Formula  Case  Functional  Mean bond length from Al to the ligand's phenolic O [angstrom]  avg. d(Al–N_ring) [angstrom]  Average Al–Ow bond distance [angstrom]  Count of donated hydrogen bonds to outer-sphere water  Count of accepted hydrogen bonds from outer-sphere water
[Al(C9H6NO)(H2O)4]2+ cation in aqueous media  octahedral, singlet, ligand bound by 1 phenolic O and 1 ring N; ligand, in any protonation state: 8-hydroxyquinolinate  B3LYP-D4/C-PCM with 12 explicit outer waters  1.866  2.025  1.914  8  1